DFT results

1. rhombohedral CaLa2SnO6 (calcium lanthanum tin oxide) (space group R-3, No. 148): r2SCAN, averaged at 300 K, over all directions ⟨mh*⟩ 1.48 m0
2. tetragonal Ba3TiO5 (barium titanium oxide) (space group I4/mcm, No. 140): r2SCAN, averaged at 300 K, over all directions ⟨mh*⟩ 1.45 m0